Simulation summary

Within PBE0-D3(BJ), the gas-phase reaction Co(vtms)(CO)2(NO) → Co(CO)2(NO) + SiMe3(vinyl) (vtms: vinyltrimethylsilane) is found to have a shortest Co-C bond length to the leaving ligand in the reactant of 2.133 Å, a longest Co–C distance to the leaving group in the reactant of 2.148 Å, a total bond order to the leaving ligand (Wiberg-Mayer analysis) of 0.54, a Σq_Bader over the atoms of the leaving ligand, reactant state of -0.03 e and a D_e (frozen fragment geometries) of 157 kJ/mol.